Calculated properties

K$_{2}$PdF$_{6}$ (potassium hexafluoropalladate(IV)) (space group No. 164) by r2SCAN+D3(BJ) -> static dielectric constant 6
CdSiN$_{2}$ (space group No. 122), external pressure of 5 GPa by GGA-PBEsol -> static dielectric constant 11